Computed values

compound, method, remark, lg(k_fwd/s⁻¹) at 200 °C, lg(k_fwd/s⁻¹) at 300 °C, lg(k_fwd/s⁻¹) at 400 °C, "log10 of the site-normalized backward rate constant in s⁻¹ at unit coverages, 300 °C"
reaction MoHCp(CO)2* → MoCp(CO)2* + H* on Mo(110), harmonic transition-state theory on optB88-vdW//rev-vdW-DF2, the same calculation in rev-vdW-DF2 missed its lab check on barriers, 12.9, 13.0, 13.1, 9.2